Computed values

Calculations on a bilayer of MoSSe (Se-Mo-S from the bottom) on MoSSe (S-Mo-Se from the bottom) sliding from AbA BcB to AbA CaC stacking (at +4% biaxial strain, sites lettered from the bottom, anions in capitals) with DFT (LDA) (remark: the same calculation in r2SCAN+rVV10 missed its lab check) yield a width of a shear domain wall (Frenkel-Kontorova model) of 3.06 nm.

With harmonic transition-state theory on r2SCAN+rVV10//rev-vdW-DF2, we obtain for *CH3OH → *CH3O + *H on Mo(110) predosed with oxygen to 10.7 atoms nm⁻² (slab cell with a surface area of 1.12 nm²) (remark: the same calculation in rev-vdW-DF2 missed its lab check on clean surfaces' barriers; the layer has a lower arrangement that the search missed; any barrier to entering the layer is left out) a log10 of the reaction probability per collision from the gas (300 °C, if the layer doesn't block it) of 0.0.

With RPBE, we obtain for one adsorbed zirconium atom at a step with a triangular microfacet (B type) on the (111) surface of aluminum (remark: the adatom is metastable, as it's lower once it enters or rearranges the surface) an energy at the step's foot relative to the terrace of -1.072 eV.

Calculations on one impact of a neutral 25 eV Ar atom on clean (100) surface of silicon with buckled dimers in a p(2×2) arrangement (incident at 55° from the normal, on a line that passes 0.80 Å from Si at the top and 1.31 Å from Si 1.4 Å below the top, slab at 0 K) with DFT-r2SCAN (remark: not checked against measurements; not converged with the k-mesh; one trajectory, not a mean) yield a lasting energy change (of the relaxed slab and whatever left it, at rest, over the untouched slab and the free projectile) of 3.30 eV.

With r2SCAN with half a core hole, we obtain for an O atom (neighbours Zn at 1.90 Å (which has 5 O), Zn at 1.94 Å (4 O), Zn at 1.95 Å (4 O)) in amorphous Ga-Zn oxide (Ga:Zn = 1:1) (defect-free, quenched sample 5, 1 eV broadening, energy scale calibrated to ZnO's measured peak) (remark: not checked against measurements; a learned potential made the glass) a peak cross-section of the O K-edge absorption (1st of 3 peaks) of 1.28 Mb, a peak cross-section of the O K-edge absorption (2nd of 3 peaks) of 0.62 Mb and a peak cross-section of the O K-edge absorption (3rd of 3 peaks) of 0.50 Mb.

With r2SCAN ΔSCF on r2SCAN+rVV10 geometries, we obtain for a Cl atom (bonded to Zr of the surface; accepting an H bond from O) of reacted SiMe3Cl (split into C3H9Si (on O) and Cl (on Zr)) on hydroxyl-covered monoclinic ZrO2(001) with a bridging OH density of 7.5 × 10¹⁴ cm⁻² (surface coverage 0.93 nm⁻²) (remark: its lab check passed, but had no case like this; other products may be lower) a core-level Cl 2p3/2 binding energy (from the vacuum level of the adsorbate-free surface, calibrated to one measured line) of 202.63 eV.

With ωB97M-V/C-PCM//B3LYP-D4, we obtain for the aqueous cleavage of the Si-O bond of Si(OH)F2-OSiH3 (a cluster model of SiO2) by HF (2 further explicit waters, etchant at 1 mol/L, associative path) (remark: this method missed its lab check; in ωB97M-V/SMD it lies below a neighboring minimum, so is no barrier from that side) a Gibbs energy of the second transition state relative to the separated reactants (H transfer, 25 °C) of 33.3 kJ/mol.

Calculations on HCOOH(ad) → CHOH(ad) + O(ad) on EtCp/Rh(211) (EtCp precoverage 1.7 × 10¹⁴ cm⁻²) (slab cell with a surface area of 1.78 nm²) with harmonic transition-state theory on r2SCAN+rVV10//rev-vdW-DF2 (remark: the same calculation in rev-vdW-DF2 missed its lab check on clean surfaces' barriers; the slab's lower magnetic state isn't used) yield a log10 of the forward rate constant in s⁻¹ (200 °C) of 2.8, a log10 of the forward rate constant in s⁻¹ (300 °C) of 4.3, a log10 of the forward rate constant in s⁻¹ (400 °C) of 5.5 and a log10 of the backward rate constant in s⁻¹ (300 °C, per site at unit coverages) of 1.5.

With r2SCAN+rVV10, we obtain for a C atom (bonded to 3 H and N; one of 4 alike) of intact adsorbed Hf(NEtMe)4 on clean TiN(100) surface (surface coverage 0.56 nm⁻²) a shortest bond length C-H of 1.09 Å, a longest bond length C-H of 1.10 Å, a bond length C-N of 1.47 Å and a height above the adsorbate-free surface's top heavy atom of 2.9 Å.

Calculations on the band of the O-H stretch of OH bonded to Ru and Si (one mode per cell) at the reacting site after the step O-Ru(C5H5)* + H2O → O-Ru(OH)* + CpH (earlier: RuCp2 binds at O-H and loses Cp as CpH) on SiO2(101) (α-cristobalite, 4.9 single silanols/nm²) (1.6 nm² per periodic cell) with rev-vdW-DF2 (remark: such values missed their lab check in r2SCAN+rVV10; the product may have lower forms) yield a harmonic wavenumber of 3541 cm-1.

With HSE06 ΔSCF on r2SCAN+rVV10 geometries, we obtain for a C atom (bonded to O and 3 C) of intact adsorbed tBuOH on hydroxylated monoclinic HfO2(-111) surface (2.3 terminal OH/nm², 2.3 bridging OH/nm²) (surface coverage 0.76 nm⁻²) (remark: its lab check passed, but had no case like this) a core-level C 1s binding energy (from the vacuum level of the adsorbate-free surface, calibrated to one measured line) of 292.01 eV.

Calculations on an O atom (of a hydroxyl; neighbours Ga at 2.08 Å (which has 5 O), Ga at 2.10 Å (5 O), Ga at 2.14 Å (5 O); H at 0.970 Å; 0.97 Å from the defect) at interstitial H (charge +1; as a hydroxyl; nearest metals Ga at 2.5 Å, Ga at 2.5 Å, Zn at 2.5 Å, Zn at 2.5 Å and Ga at 2.6 Å) in amorphous Ga-Zn oxide (Ga:Zn = 5:1) with r2SCAN with half a core hole (remark: such values missed their lab check; a learned potential made the glass; includes a lasting rearrangement of the glass) yield a shift of the onset of the O K-edge absorption (relative to the same atom without the defect) of 1.96 eV and a shift of the centroid of the O K-edge absorption (relative to the same atom without the defect) of 1.23 eV.

Calculations on a surface O atom (bonded to H and 2 Al, and to Al of the adsorbate; donating 2 H bonds to O; 0.1 Å above the adsorbate-free surface's top heavy atom) beside the adsorbed product of the step O-AlMe(OiPr)* + O3 → O-AlMe(OCMe2-OOOH)* (earlier: AlMe2(OiPr) monomer binds at O-H and loses Me as CH4) on hydroxyl-terminated α-Al2O3(0001) at a bridging OH coverage of 15.3 nm⁻² (surface coverage 0.73 nm⁻²) with HSE06 ΔSCF on r2SCAN+rVV10 geometries (remark: its lab check passed, but had no case like this; the product may have lower forms) yield a core-level O 1s binding energy (from the vacuum level of the adsorbate-free surface, calibrated to one measured line) of 536.18 eV and a core-level O 1s binding-energy shift (relative to the substrate's own line) of 2.02 eV.

With ωB97X-D3(BJ), we obtain for the gas-phase ligand-exchange reaction Sc(N(CH3)2)3 + Si2H6 → ScH(N(CH3)2)2 + CH3N(CH3)SiH2SiH3 a reaction entropy at 298 K and 1 bar of 25.8 J/(mol K) and a zero-point contribution to the reaction enthalpy of -1.5 kJ/mol.

Calculations on the gas-phase dissociation AsMe2(OSiMe3) → AsMe(OSiMe3) + CH3 with CCSD(T)//ωB97X-D3(BJ) (remark: not checked against measurements) yield a bond dissociation energy at 0 K of 2.73 eV.

With harmonic transition-state theory on rev-vdW-DF2, we obtain for the reaction CHCHNH2* → CHCHNH* + H* on Ni/Si-terminated NiSi(010) (axes b < a < c) (remark: this method missed its lab check on barriers) a log10 of the forward rate constant in s⁻¹ (200 °C) of 9.1, a log10 of the forward rate constant in s⁻¹ (300 °C) of 10.0, a log10 of the forward rate constant in s⁻¹ (400 °C) of 10.6 and a log10 of the backward rate constant in s⁻¹ (300 °C, per site at unit coverages) of 4.2.

With rev-vdW-DF2//r2SCAN+rVV10, we obtain for the ligand transfer F* + HI → I* + HF, which hands I to a top Al atom (originally bonded to 6 F) on six-coordinate site of α-AlF3(01-12) (1.92 nm² slab cell) (remark: not checked against measurements) an adsorption energy before reaction (negative if bound) of -0.70 eV, a reaction energy (from the separated reactants to the separated products) of 0.51 eV, a reaction energy (from the separated reactants to the adsorbed products, before desorption) of -0.88 eV and a desorption energy of the gaseous product of 1.39 eV.

With RPBE on r2SCAN geometries, we obtain for vacancy-mediated zinc diffusion in tungsten monocarbide (P-6m2) (substituting for W, as a complex with a vacant W site) (remark: not checked against measurements) a solute-vacancy binding energy (positive if they attract) of 0.58 eV.

With DFT-HSE06, we obtain for P on In's site near the interface of pseudomorphic In0.5Ga0.5As on InP(001) (6.8 Å into the InP from interface 1, at a site bonded to 4 P) (remark: one site in one model; this method missed its lab check) an effective correlation energy U (charge +1) of 0.12 eV and an effective correlation energy U (charge 0) of 0.68 eV.

With DFT-PBEsol, we obtain for the point defect C_{Te} in cubic zinc telluride (in the q = -2 charge state) a distance from C to Zn (the 4 nearest Zn) of 1.97 Å and a stretching force constant between C and Zn (the 4 nearest Zn) of 8.7 eV/Å².

With DFT-r2SCAN, we obtain for interstitial C at the coincidence interface of Si-terminated CoSi2(111) with N-terminated wurtzite AlN(000-1) (most stable interstitial site, one solute atom per 1.10 nm², matched at 9:13 surface cells, rotated by 13.9°, AlN strained by 0.7% and 0.7%) (remark: not checked against measurements; an idealized interface, with no sites tried inside the AlN; it's nearly two separate defects in one place) a segregation energy from its most stable form, which pushes one Co off its site into an interstice, in bulk CoSi2 (negative if bound) of -1.97 eV.

With DFT-PBEsol, we obtain for NaCl-type ZnS with Mg substituting 33.3% of the cations (0 GPa, Zn32Mg16S48 quasirandom supercell, single configuration) (remark: not checked against measurements) a lattice constant a of 5.079 Å.

With DFT-PBEsol, we obtain for tetragonal P42/nmc ZrO2 with Mg and Mo substituting 6.25% and 6.25% of the cations, respectively (0 GPa, Zr28Mg2Mo2O64 quasirandom supercell, single configuration) (remark: not checked against measurements) a shortest edge of the pseudocubic cell of 5.066 Å, a middle edge of the pseudocubic cell of 5.089 Å and a longest edge of the pseudocubic cell of 5.181 Å.

Calculations on an O atom (bonded to 3 In; to 4 In without the defect; 1.81 Å from the defect) at an O vacancy (charge +2; the missing O was bonded to 3 In; nearest metals In at 1.9 Å, In at 2.0 Å, In at 2.2 Å, In at 3.7 Å and In at 3.9 Å) in In-Zn-O in the amorphous phase (In:Zn at. ratio 5:1) with HSE06 on r2SCAN geometries (remark: such values missed their lab check; a learned potential made the glass) yield a quadrupole coupling C_Q of ¹⁷O of 5.64 MHz.